Simulation summary

AgAlO2 (space group Pna21), -1.2% biaxial strain in the (001) plane; DFT-HSE06; theoretical lowest direct band-gap energy E_dir: 2.641 eV
tetragonal Mo2AgLaO8 (space group No. 82), biaxially strained by +3% in the (001) plane; DFT (LDA); theoretical E_gap: 2.42 eV
rhombohedral Zn3Cd4S6Se (space group No. 160), biaxially strained by +0.5% in the (0001) plane; DFT-HSE06; strain perpendicular to the (0001) plane: -0.362 %
tetragonal MgCaPH (space group No. 129); DFT-r2SCAN; mean atomic volume: 17.5 Å³/atom
alpha-quartz GeO2 (space group No. 152), +0.8% uniaxial strain parallel to [1-100]; DFT-HSE06; theoretical E_gap: 5.47 eV [measured: unstrained GeO2 (hexagonal, quartz type, P3121): band gap 6.6 eV]
orthorhombic TiAu2Se3 (space group No. 44); DFT-r2SCAN; harmonic mean of the directional hole effective masses: 0.412 mₑ
Mg2AuRh (space group Fm-3m), on the lattice of Mg2AuAg; DFT (LDA); electronic density of states near the Fermi level (within about 0.2 eV): 0.507 states/eV per atom; Fermi-surface average of v_F: 6.044 10⁵ m/s
orthorhombic Al4V4Nb3Ta (space group No. 25), biaxially strained by +1% in the (001) plane; DFT-PBEsol (remark: without LO-TO splitting); maximum zone-center phonon frequency (no LO-TO splitting): 504 cm-1